According to HSE06 hybrid DFT, a complex of Ca substituting for Al and C substituting for Al in α-Al2O3 (most stable geometry for each charge state) (remark: the supercell may bias an open shell's anisotropy; a charge isn't stable at this strain; not checked against measurements) has a Fermi level above E_V at which the stable charge state changes between -1 and -2, with -2% biaxial strain in the (001) plane of 5.437 eV.